{"compound": "amorphous InGaZnO4 with a low mass density of 4.75 g cm⁻³", "system": "O atom (bonded to 1 In, 1 Ga and 1 Zn at 1.88 to 2.09 Å), pristine, quenched model 1", "method": "LAK on r²SCAN geometries", "remark": "such values missed their lab check; a learned potential made the glass", "¹⁷O quadrupole coupling C_Q (eQV_zz/h) [MHz]": 4.32}